When an In atom (with a share of the trapped electrons; neighbours O at 2.14, 2.29, 2.37 and 2.49 Å; H at 2.03 Å; nearest metal Ga at 2.77 Å; 1.65 Å from the defect) at an O vacancy holding one H (charge -1; as H on metal; the missing O was bonded to 1 In and 2 Ga; nearest metals In at 1.7 Å, Ga at 1.9 Å, Ga at 2.4 Å, In at 3.2 Å and Ga at 3.4 Å) in In-Ga-O in the amorphous phase (In:Ga at. ratio 2:1) is calculated with DFT (r2SCAN) (remark: a learned potential made the glass; it may ionize in a larger cell; metals trap two of the electrons, and in HSE06 such forms are almost never as stable as charge +1), the additional s electron count in the atom's sphere compared with its defect-free value is 0.13.
When a Ga atom (with a share of the trapped electrons; neighbours O at 1.85, 1.85 and 2.03 Å; nearest metal Ga at 2.49 Å; 1.55 Å from the defect) at an O vacancy holding one H (charge -1; as H on metal; the missing O was bonded to 2 Ga and 1 Zn; nearest metals Ga at 1.5 Å, Ga at 1.5 Å, Zn at 2.0 Å, Zn at 3.8 Å and In at 3.8 Å) in amorphous form of InGaZnO4 is calculated with DFT (r2SCAN) (remark: a learned potential made the glass; metals trap two of the electrons, and in HSE06 such forms are almost never as stable as charge +1), the additional s electron count in the atom's sphere compared with its defect-free value is 0.11.
When a Ga atom (with a share of the trapped electrons; neighbours O at 1.92, 1.92 and 1.97 Å; nearest metal Ga at 2.50 Å; 1.87 Å from the defect) at an O vacancy (charge 0; the missing O was bonded to 4 Ga; nearest metals Ga at 1.9 Å, Ga at 1.9 Å, Ga at 2.4 Å, Ga at 2.8 Å and Ga at 3.1 Å) in In-Ga-O in the amorphous phase (In:Ga at. ratio 1:5) is calculated with DFT (r2SCAN) (remark: a learned potential made the glass; includes a lasting rearrangement of the glass), the additional s electron count in the atom's sphere compared with its defect-free value is 0.18.
When an In atom (with a share of the trapped electrons; neighbours O at 2.13, 2.20, 2.21, 2.25 and 2.33 Å; nearest metal In at 3.02 Å; 2.36 Å from the defect) at an O vacancy holding one H (charge -1; as H on metal; the missing O was bonded to 4 In; nearest metals In at 1.7 Å, In at 2.3 Å, In at 2.4 Å, In at 2.7 Å and In at 3.2 Å) in In-Ga-O in the amorphous phase (In:Ga at. ratio 3:1) is calculated with DFT (r2SCAN) (remark: a learned potential made the glass; it may ionize in a larger cell; metals trap two of the electrons, and in HSE06 such forms are almost never as stable as charge +1), the additional s electron count in the atom's sphere compared with its defect-free value is 0.09.
We ran DFT (r2SCAN) on a Ga atom (with a share of the trapped electrons; neighbours O at 1.84, 1.91 and 1.95 Å; nearest metal Ga at 2.39 Å; 2.47 Å from the defect) at interstitial H (charge -1; as a hydroxyl; nearest metals Ga at 2.3 Å, Ga at 2.5 Å, Ga at 2.6 Å, Zn at 2.7 Å and Ga at 2.9 Å) in amorphous Ga-Zn oxide (Ga:Zn = 5:1) (remark: a learned potential made the glass; metals trap two of the electrons) and found that its additional s electron count in the atom's sphere compared with its defect-free value is 0.17.
When an In atom (with a share of the trapped electrons; neighbours O at 2.13, 2.18, 2.24 and 2.39 Å; nearest metal Ga at 2.73 Å; 1.68 Å from the defect) at an O vacancy (charge 0; the missing O was bonded to 2 In and 1 Ga; nearest metals Ga at 1.5 Å, In at 1.7 Å, In at 2.2 Å, Ga at 3.3 Å and Ga at 3.5 Å) in amorphous In-Ga-Zn-O (In:Ga:Zn = 1:1:2) is calculated with DFT (r2SCAN) (remark: a learned potential made the glass), the additional s electron count in the atom's sphere compared with its defect-free value is 0.12.
When an In atom (with a share of the trapped electrons; neighbours O at 2.12, 2.12, 2.22 and 2.51 Å; nearest metal In at 2.89 Å; 4.39 Å from the defect) at interstitial H (charge -1; as a hydroxyl; nearest metals Zn at 2.6 Å, In at 2.7 Å, In at 3.0 Å, In at 3.1 Å and In at 3.1 Å) in amorphous In-Ga-Zn-O (In:Ga:Zn = 2:1:1) is calculated with DFT (r2SCAN) (remark: a learned potential made the glass; metals trap two of the electrons, and in HSE06 such forms are almost never as stable as charge +1; includes a lasting rearrangement of the glass), the additional s electron count in the atom's sphere compared with its defect-free value is 0.14.
We ran DFT (r2SCAN) on an In atom (with a share of the trapped electrons; neighbours O at 2.15, 2.17, 2.23, 2.32 and 2.33 Å; nearest metal Ga at 3.03 Å; 1.99 Å from the defect) at an O vacancy with one H 2.2 Å away (charge -1; as H on metal; the missing O was bonded to 4 In; the metals nearest to the vacant site are In at 1.8 Å, In at 2.0 Å, In at 2.4 Å, In at 2.6 Å and In at 3.7 Å) in amorphous In-Ga-Zn oxide (In:Ga:Zn = 3:1:1) (remark: a learned potential made the glass; it may ionize in a larger cell; metals trap two of the electrons, and in HSE06 such forms are almost never as stable as charge +1) and found that its additional s electron count in the atom's sphere compared with its defect-free value is 0.07.
We ran DFT (r2SCAN) on a Ga atom (with a share of the trapped electrons; neighbours O at 1.88, 1.92 and 2.06 Å; nearest metal Ga at 2.47 Å; 1.7 Å from the defect) at an O vacancy holding one H (charge -1; as H on metal; the missing O was bonded to 2 Ga and 1 Zn; nearest metals Ga at 1.3 Å, Ga at 1.7 Å, Zn at 2.1 Å, Ga at 3.0 Å and Ga at 3.5 Å) in amorphous In-Ga-Zn-O (In:Ga:Zn = 1:4:1) (remark: a learned potential made the glass; metals trap two of the electrons, and in HSE06 such forms are almost never as stable as charge +1) and found that its additional s electron count in the atom's sphere compared with its defect-free value is 0.14.